First-principles data

compound, symmetry, case, functional, remark, quadrupole coupling eQVzz/h of ⁹¹Zr [MHz], net spin on the atom (in its Voronoi cell) [electrons]
baddeleyite (ZrO2), -, "F_O-La_Zr, charge +1, spin 1/2, on the O site with 3 Zr at a mean 2.09 Å, about C1 symmetry, nucleus: Zr with 7 O at 2.03 to 2.32 Å, 3.95 Å from the atom with the most spin", r²SCAN on HSE06 geometries, "a lower, rearranged state exists", 24.4, 0.004
zircon (ZrSiO4), -, "N_O-V_O, charge +2, spin 1/2, about Cs symmetry, nucleus: Zr with 6 O at 2.05 to 2.33 Å and 1 N at 2.23 Å, 2.23 Å from the atom with the most spin", r²SCAN on HSE06 geometries, -, -56.1, -0.010
ordered Hf0.5Zr0.5O2, Pc, "Al_Hf-Ti_Hf, polar orthorhombic phase, Hf and Zr in alternate (001) planes, charge 0, spin 1/2, about C1 symmetry, nucleus: Zr with 7 O at 2.05 to 2.34 Å, 3.57 Å from the atom with the most spin", PBEsol on HSE06 geometries, "a lower, rearranged state exists", -27.6, 0.000